DFT-r2SCAN gives the (001) surface of FePt2 (space group I4_1/amd) (film 17.2 angstroms in thickness) a net magnetic moment of 1.37 μB/atom.
DFT-r2SCAN gives Mn2ReCdGe2 (space group Cccm) a net magnetic moment of 1.19 μB/atom.
DFT-r2SCAN gives Al2Co5Pt (space group Amm2) a net magnetic moment of 0.96 μB/atom.
DFT-HSE06 predicts that the (110) surface of CrMn4Nb5 (space group P4/mmm) (film 8.6 angstroms in thickness) has a net magnetic moment of 0.70 μB/atom.
r2SCAN+D3(BJ) gives a sheet of Hf2VSnS8 (space group P2/m) (1 layer) a net magnetic moment of 0.08 μB/atom.
DFT (LDA) predicts that the (110) surface of CoSc (space group Pm-3m) (film 6.5 angstroms in thickness) (remark: doubtful) has a net magnetic moment of 0.00 μB/atom.
As measured, MnCoGe (Pnma) has a saturation moment per atom of 1.38 μB (TiNiSi type). DFT-PBEsol gives MnCoGe (space group Pnma) a net magnetic moment of 1.20 μB/atom.
DFT-HSE06 predicts that the (010) surface of CMn2ScSi2Y (space group Cm) (film 7.4 angstroms in thickness) has a net magnetic moment of 0.99 μB/atom.
HISS gives the (110) surface of Cd2Mn3O8 (space group C2/m) (film 5.0 angstroms in thickness) (remark: not the ground state) a net magnetic moment of 0.69 μB/atom.
DFT-HSE06 predicts that the (11-20) surface of Co4Ga3Zn (space group R-3m) (film 6.0 angstroms in thickness) (remark: doubtful: the cells may be in different spin or electronic states, so their differences needn't come from the stated change) has a net magnetic moment of 0.84 μB/atom.
GAM gives the (110) surface of Co2Fe3Ni3 (space group P4mm) (film 8.6 angstroms in thickness) a net magnetic moment of 1.78 μB/atom.
HLE16 predicts that the (100) surface of AuBr6Cs2Mn (space group I4/mmm) (film 15.4 angstroms in thickness) has a net magnetic moment of 0.40 μB/atom.
DFT-r2SCAN gives the (100) surface of VAlO3 (space group P21/m) (19.6 Å film) (remark: not the ground state) a net magnetic moment of 0.40 μB/atom.
DFT-PBEsol gives Cu8Ni2RhRu (space group I4/mmm) a net magnetic moment of 0.08 μB/atom.
DFT-HSE06 gives the (10-10) surface of EuHgPb (space group P6_3mc) (film 8.6 angstroms in thickness) a net magnetic moment of 2.39 μB/atom.
DFT-r2SCAN predicts that Co4Ni (space group Immm) has a net magnetic moment of 1.58 μB/atom.
DFT (LDA) predicts that a freestanding sheet of HfS2Se2V (space group Cm) (N = 2 layers) has a net magnetic moment of 0.18 μB/atom.
OFR2 predicts that Fe4Ga4N (space group I4/mmm) has a net magnetic moment of 0.28 μB/atom.
DFT-r2SCAN gives Mn2AlCoC4 (space group C2) a net magnetic moment of 0.40 μB/atom.
DFT-r2SCAN gives a (100) film of VZnGa2 (about 9 Å thick) a net magnetic moment of 0.49 μB/atom.
DFT-r2SCAN predicts that the (101) surface of BaFeP (space group P4/nmm) (10.6 Å film) (remark: doubtful: the cell isn't fully relaxed) has a net magnetic moment of 0.38 μB/atom.
DFT-PBEsol predicts that the (010) surface of MnPRh (space group Pnma) (film 3.6 angstroms in thickness) has a net magnetic moment of 1.09 μB/atom.
DFT-HSE06 predicts that Ba6Ni2S7O (space group C2) has a net magnetic moment of 0.25 μB/atom.
HISS gives the (110) surface of CrH6Rb3 (space group Fm-3m) (film 9.3 angstroms in thickness) a net magnetic moment of 0.30 μB/atom.